Simulation summary

| compound | space group | system | method | remark | result | observed |
|---|---|---|---|---|---|---|
| tetragonal CrIr$_5$(110) surface | P4/mmm | t$_{film}$ = 7.6 Å | DFT (r2SCAN) | - | density of electronic states g(E) within roughly 0.2 eV on either side of the Fermi level 1.218 states/eV per atom; spin polarisation near the Fermi level 10.05 %; max. atomic spin moment m$_s$ 3.295 Bohr magnetons | - |
| tetragonal MgIn$_8$ | I4/mmm | - | hybrid DFT (HSE06) | without LO-TO splitting | highest phonon wavenumber at q = 0 (without LO–TO splitting) 150 1/cm | - |
| WC-type RuB | - | - | DFT (PBEsol) | - | density of electronic states g(E) within roughly 0.4 eV on either side of the Fermi level 0.299 states/eV per atom | - |
| trigonal Pd$_2$NiTe$_6$ | P$\bar{3}$1m | - | vdW-DF-cx | doubtful: it includes the strain energy of another functional's geometry | ΔH$_f$ -0.30 eV per atom | - |
| trigonal HgZn$_3$Se$_4$ | P3m1 | Ag dopant on a Hg site, 1/4 substitution | DFT (r2SCAN) | - | substitution energy 0.51 eV | - |
| tetragonal Cs$_2$CuAuCl$_6$ | I4/mmm | O dopant on a Cl site (next to 1 Au), 1/18 substitution | r2SCANh | - | calculated largest energy gap near the Fermi level 1.819 eV; calculated ε(lowest unoccupied) − ε(highest occupied) 0.600 eV; total magnetic moment per cell 1 Bohr magnetons; max. atomic spin moment m$_s$ 0.575 Bohr magnetons | - |
| alpha2-Ti$_3$Al(10$\bar{1}$1) surface | - | t$_{film}$ = 16.8 Å | HISS | - | calculated bandgap 0.00 eV | bulk Ti3Al (P63/mmc): band gap = 0 eV (metallic, no gap) |
| La5NS4 | R-3m | (11-20) surface, 6.0 Å film | hybrid DFT (HSE06) | - | density of electronic states g(E) within roughly 0.2 eV on either side of the Fermi level 0.402 states/eV per atom | - |
| monoclinic Zr$_3$Nb$_4$N$_7$ | Cm | - | vdW-DF3-opt2 | - | density of electronic states g(E) within roughly 0.4 eV on either side of the Fermi level 0.305 states/eV per atom | - |
| MgGeNb2O8 | Cm | neutral O vacancy (site 4 of 8), 36-atom cell | mBEEF | - | calculated largest energy gap near the Fermi level 2.626 eV; calculated ε(lowest unoccupied) − ε(highest occupied) 0.964 eV | - |
| hexagonal Ti$_6$RuAlC$_4$ | P$\bar{6}$m2 | neutral Ru antisite on the Ti site (site 1 of 3), 48-atom host supercell | hybrid DFT (HSE06) | - | density of electronic states g(E) within roughly 0.4 eV on either side of the Fermi level 0.312 states/eV per atom | - |
| Zr2Pt3Se10 | P-3m1 | Sb substituting for Se (site 4 of 5), 1 in 30 | TM | doubtful: it includes the strain energy of another functional's geometry | substitution energy 2.14 eV | - |
| triclinic Mg$_2$Al$_3$GaS$_4$Se$_4$ | P1 | - | PET-OMAD-S (machine-learned potential) | - | average volume per atom 23.3 Å³/atom | - |
| AgZnGaS3 | Cm | - | DFT (r2SCAN) | - | ΔH$_f$ -0.75 eV per atom | - |
| cubic RhPdNiAl(110) surface | F$\bar{4}$3m | t$_{film}$ = 4.2 Å | DFT (r2SCAN) | - | density of electronic states g(E) within roughly 0.2 eV on either side of the Fermi level 0.797 states/eV per atom; spin polarisation near the Fermi level -51.10 %; max. atomic spin moment m$_s$ 1.023 Bohr magnetons | - |
| RhNi3 | Pm-3m | (111) surface, 6.2 Å film | DFT (r2SCAN) | doubtful: it includes the strain energy of another functional's geometry | surface energy σ 1.94 J m⁻² | - |
| Ta2Mo4B3C | Amm2 | - | TM | - | density of electronic states g(E) within roughly 0.4 eV on either side of the Fermi level 0.520 states/eV per atom | - |
| Ag3In | C2/m | Pb substituting for In, 1 in 8 | TM | doubtful: it includes the strain energy of another functional's geometry | substitution energy 0.78 eV | - |
| NiAu4Zn3 | P4/mmm | (110) surface, 6.6 Å film | SOGGA | doubtful | density of electronic states g(E) within roughly 0.2 eV on either side of the Fermi level 0.561 states/eV per atom | - |
| CuNb2O6 | P-1 | Ag substituting for Cu, 1 in 4 | hybrid DFT (HSE06) | not the ground state | calculated ε(lowest unoccupied) − ε(highest occupied) 2.120 eV; total magnetic moment per cell 2 Bohr magnetons; max. atomic spin moment m$_s$ 0.775 Bohr magnetons | - |
| tetragonal SrZrPd$_2$(110) surface | P4/mmm | t$_{film}$ = 7.2 Å | DFT (r2SCAN) | - | avg. NN distance r$_{NN}$ 2.847 angstrom; distance between the top and bottom atomic planes of the slab 5.836 angstrom; smallest interatomic separation 2.671 angstrom | - |
| Rh3Sn4 | R-3m | - | DFT (r2SCAN) | - | average volume per atom 20.1 Å³/atom | - |
| Hf3O | P6322 | (11-20) surface, 11.0 Å film | DFT (PBEsol) | - | electron work function 3.48 eV | - |
| LiAgAl2S4 | I-4 | neutral Al vacancy (site 2 of 2), 32-atom cell, from the pure elements | DFT (PBEsol) | - | E$_{form}$ 6.21 eV | - |
| monoclinic Sc$_2$NiCu$_6$(100) surface | C2/m | t$_{film}$ = 10.9 Å | DFT (PBEsol) | - | electron work function 4.50 eV | - |
| trigonal TaW$_2$MoP$_4$ | P3m1 | Sb dopant on a P site (next to 3 Mo and 3 W), 1/16 substitution | HISS | - | density of electronic states g(E) within roughly 0.4 eV on either side of the Fermi level 0.313 states/eV per atom | - |
| hexagonal VNbO$_4$ | P$\bar{6}$m2 | neutral Nb vacancy, 24-atom cell, chemical potentials of the pure elements | DFT (LDA) | doubtful: it includes the strain energy of another functional's geometry | E$_{form}$ 6.79 eV | - |
| orthorhombic Pd$_2$B | Pnnm | Zn dopant on a Pd site, 1/16 substitution | r2SCAN+SOC | doubtful: it includes the strain energy of another functional's geometry | substitution energy 1.11 eV | - |
| monoclinic Hg$_2$Zn$_4$S$_2$Te$_3$Se | Cm | - | Stillinger-Weber (force field) | - | Voigt–Reuss–Hill shear modulus 25.70 GPa; Young's modulus (Voigt–Reuss–Hill average) 68.75 GPa; highest Gamma-point phonon wavenumber of the calculated cell 407.0 1/cm; mixing enthalpy with respect to P3m1 HgZn$_2$SSe$_2$ and P3m1 HgZn$_2$STe$_2$ 4.24 meV/atom; Poisson's ratio (Voigt–Reuss–Hill average) 0.338; v$_L$ (polycrystal) 4.072 km s⁻¹ | - |
| Sc3Ir3Ge2Si | P31m | neutral Ge vacancy, 27-atom cell | DFT (r2SCAN) | - | density of electronic states g(E) within roughly 0.4 eV on either side of the Fermi level 0.436 states/eV per atom | - |
| LaPtAuAl5 | Imm2 | - | DFT (PBEsol) | - | average volume per atom 18.7 Å³/atom | - |
| rhombohedral Al$_2$MoW$_4$ | R$\bar{3}$m | - | HSEsol | - | average volume per atom 15.3 Å³/atom | - |